Simulation summary

| Formula | Space group | Functional | Field gradient Vzz (Sc) [×10²¹ V/m²] | Field gradient's asymmetry (Sc) | Quadrupole coupling size (Sc) [MHz] | Highest NQR line (Sc) [MHz] | Field gradient Vzz (Al) [×10²¹ V/m²] | Field gradient's asymmetry (Al) |
|---|---|---|---|---|---|---|---|---|
| AlScTe3 | Ama2 | r²SCAN+rVV10 | -1.06 | 0.82 | 5.62 | 1.12 | -0.67 | 0.51 |